DFT results

A surface Ir atom (bonded to 9 Ir, and to I of the adsorbate; level with the adsorbate-free surface's top heavy atom; one of 3 alike) beside reacted HI (split into I (on Ir) and H (on Ir)) on clean (111) surface of iridium (areal coverage of 0.98 per square nanometer) was studied in PBEsol ΔSCF on r2SCAN+rVV10 geometries (remark: its lab check passed, but had no case like this; other products may be lower), where its Fermi-referenced Ir 4f7/2 XPS binding energy calibrated to a single measured peak equals 60.46 eV and its ΔBE(Ir 4f7/2) vs. the substrate peak equals -0.35 eV.